DFT results

B2S2O9 (C2) by r2SCAN+rVV10 => density 2.81 g/cm³, energy above competing phases -56 meV/atom, cohesive energy 5.20 eV/atom
NaMnVO4 (Pnma, orthorhombic) by r2SCAN+U+rVV10 => net magnetic moment 0.00 μB/atom
MnFeSi5 (P-1) by r2SCAN meta-GGA => volume 13.1 Å³/atom
CsFeMoO5 (P31) by r2SCAN meta-GGA => volume 21.3 Å³/atom
Lu3CdN (Pm-3m, cubic) by r2SCAN meta-GGA => volume 20.4 Å³/atom
Zn3VO5 (P-1, triclinic) by r2SCAN+U => formation energy -1.88 eV/atom
Hf3MoAs6 (P2_1/m, monoclinic) by r2SCAN+rVV10 => volume 18.2 Å³/atom
ScMoSbO6 (P-1) by r2SCAN meta-GGA => density 3.43 g/cm³, energy above competing phases 18 meV/atom, cohesive energy 5.66 eV/atom
AlWO5 (P-3, trigonal) by r2SCAN+rVV10 => volume 11.2 Å³/atom
SrNi6PtAl6O18 (R-3) by HSE06 hybrid DFT => volume 9.6 Å³/atom
Cs23Ti12O35 (P1, triclinic) by HSE06 hybrid DFT => calculated band gap 2.51 eV
Nb2FeC (P6_3/mmc, hexagonal), double counting: fixed, bands: pbesol, kelvin: 600 by PBEsol+DMFT at 600 K with a fixed double counting => magnetic ions' share of the states at the poorer edge of the gap by DMFT, taken as 0 if there is no gap or a wide band sets it 0.00 %
LaGeP2 (P2_1, monoclinic) by r2SCAN+rVV10 => calculated least direct gap 0.62 eV
Na4CdFe2SnO8 (C2/m, monoclinic) by r2SCAN meta-GGA => largest atomic moment 3.91 μB, magnetisation 0.00 T, lead of parallel spins over the best other order -25 meV per magnetic atom
Cu3PdSbSe5 (Pma2, orthorhombic) by r2SCAN+rVV10 => density 6.36 g/cm³, energy above competing phases 11 meV/atom, cohesive energy 3.57 eV/atom, states at Fermi level 0.58 per eV per atom
ScRuN (P3) by r2SCAN meta-GGA => energy above competing phases 143 meV/atom, cohesive energy 6.35 eV/atom, states at Fermi level 0.37 per eV per atom
Mo3O5 (Pmmm) by r2SCAN+U => volume 12.0 Å³/atom
Zn2HfO4 (Pbca) by r2SCAN meta-GGA => density 7.81 g/cm³, energy above competing phases 90 meV/atom, cohesive energy 5.43 eV/atom
LaYRhAl4Si2 (Amm2, orthorhombic) by the RPA on formation and cohesion (on r2SCAN's orbitals) => formation energy by the RPA -0.52 eV per atom
orthorhombic gadolinium orthoaluminate by r2SCAN meta-GGA (remark: not an altermagnet) => spin polarisation of a current along its best direction 0.00 %, largest altermagnetic splitting 0.00 eV, mean altermagnetic splitting 0.000 eV
Li6Nb4Mn5H30(101) surface (I-4, tetragonal), ISPIN = 1 by r2SCAN meta-GGA => surface energy 1.00 J/m2
Sc6MnNi (R3m, rhombohedral) by r2SCAN meta-GGA => volume 21.6 Å³/atom
AgTaS3 (P-1, triclinic) by r2SCAN meta-GGA => calculated band gap 0.85 eV
Sr2BiFeO6 (P2_1/c, monoclinic), gap: own, wavelength: 589, thickness: 500 by r2SCAN+U with independent particles and r2SCAN+U's gap => spread of the onset of absorption between polarisations 0.24 eV, absorption coefficient at 589 nm 4.22 per μm, limiting solar efficiency of a film 500 nm thick 16.8 %, electronic permittivity by independent particles 5.84
ZnMo2O5 (P2_1/c, monoclinic) by r2SCAN meta-GGA => formation energy -1.96 eV/atom
TiSbO2 (P-3m1, trigonal) by r2SCAN+U+rVV10 => formation energy -2.13 eV/atom
Sc4CoPd3Bi4 (P-43m, cubic) by r2SCAN+rVV10 => bulk modulus 98 GPa
Lu2B4O9 (P-1) by r2SCAN meta-GGA => volume 8.9 Å³/atom
B6S (Pbcm, orthorhombic) by r2SCAN+rVV10 => volume 9.0 Å³/atom
BaCoInO4 (P2_1/m, monoclinic) by r2SCAN+U => density 6.07 g/cm³, energy above competing phases 81 meV/atom
K2Na2VMo3O12 (Cc, monoclinic) by HSE06 hybrid DFT => calculated least direct gap 1.98 eV
SrCdHf2O6 (P42/nmc) by r2SCAN meta-GGA => shear modulus 96 GPa, Young's modulus 246 GPa